First-principles data

Al2Si2O7 in No. 15, electron transport by HSE06+SOC → 600 K Seebeck coefficient when doped to 1e+18 carriers per cubic centimeter -476 μV K⁻¹, 600 K Seebeck coefficient when doped to 1e+19 carriers per cubic centimeter -281 μV K⁻¹, 600 K Seebeck coefficient when doped to 1e+20 carriers per cubic centimeter -111 μV K⁻¹
Cu2HgSiS4 in I-42m, electrons by HSE06+SOC → 600 K Seebeck coefficient when doped to 1e+18 carriers per cubic centimeter -396 μV K⁻¹, 600 K Seebeck coefficient when doped to 1e+19 carriers per cubic centimeter -208 μV K⁻¹, 600 K Seebeck coefficient when doped to 1e+20 carriers per cubic centimeter -82 μV K⁻¹
Pd5GaP in No. 123, electron transport by r2SCAN+SOC (remark: The undoped crystal's own electrons and holes change the coefficient by 10 μV/K or more up to 10²¹ per cm³ at 300 K, up to 10²¹ at 600 K and up to 10²¹ at 900 K, and the second set's often at heavier doping and lower temperature too. Those values hang on the overlap, and on giving electrons and holes the same relaxation time. r2SCAN can close a real gap) → 600 K Seebeck coefficient when doped to 1e+18 carriers per cubic centimeter -4 μV K⁻¹, 600 K Seebeck coefficient when doped to 1e+19 carriers per cubic centimeter -4 μV K⁻¹, 600 K Seebeck coefficient when doped to 1e+20 carriers per cubic centimeter -5 μV K⁻¹, 600 K Seebeck coefficient when doped to 1e+21 carriers per cubic centimeter -8 μV K⁻¹
BaSrAuN in Cmcm, electrons by HSE06+SOC → 600 K Seebeck coefficient when doped to 1e+18 carriers per cubic centimeter 54 μV K⁻¹, 600 K Seebeck coefficient when doped to 1e+19 carriers per cubic centimeter -35 μV K⁻¹, 600 K Seebeck coefficient when doped to 1e+20 carriers per cubic centimeter -160 μV K⁻¹, 600 K Seebeck coefficient when doped to 1e+21 carriers per cubic centimeter -42 μV K⁻¹
Al2WO6 in No. 136, holes by HSE06+SOC → 600 K Seebeck coefficient when doped to 1e+18 carriers per cubic centimeter 646 μV K⁻¹, 600 K Seebeck coefficient when doped to 1e+19 carriers per cubic centimeter 448 μV K⁻¹, 600 K Seebeck coefficient when doped to 1e+20 carriers per cubic centimeter 254 μV K⁻¹, 600 K Seebeck coefficient when doped to 1e+21 carriers per cubic centimeter 90 μV K⁻¹
AgAlS2 in P3m1, electrons by r2SCAN+SOC → 600 K Seebeck coefficient when doped to 1e+18 carriers per cubic centimeter -610 μV K⁻¹, 600 K Seebeck coefficient when doped to 1e+19 carriers per cubic centimeter -416 μV K⁻¹, 600 K Seebeck coefficient when doped to 1e+20 carriers per cubic centimeter -240 μV K⁻¹, 600 K Seebeck coefficient when doped to 1e+21 carriers per cubic centimeter -87 μV K⁻¹
Nb2FePtSn2 in No. 122, holes by HSE06+SOC → 600 K Seebeck coefficient when doped to 1e+18 carriers per cubic centimeter 732 μV K⁻¹, 600 K Seebeck coefficient when doped to 1e+19 carriers per cubic centimeter 534 μV K⁻¹, 600 K Seebeck coefficient when doped to 1e+20 carriers per cubic centimeter 336 μV K⁻¹, 600 K Seebeck coefficient when doped to 1e+21 carriers per cubic centimeter 151 μV K⁻¹
La4Zr3O12 in No. 2, holes by HSE06+SOC → 600 K Seebeck coefficient when doped to 1e+18 carriers per cubic centimeter 808 μV K⁻¹, 600 K Seebeck coefficient when doped to 1e+19 carriers per cubic centimeter 609 μV K⁻¹, 600 K Seebeck coefficient when doped to 1e+20 carriers per cubic centimeter 411 μV K⁻¹, 600 K Seebeck coefficient when doped to 1e+21 carriers per cubic centimeter 215 μV K⁻¹